First-principles data

Formula  Space group  Method  m_orb(V) for M ∥ a [μB]  V orbital moment for magnetization along the b axis [μB]
Ti3VGa2  Cmmm  r2SCAN with spin–orbit coupling  -0.018  -0.019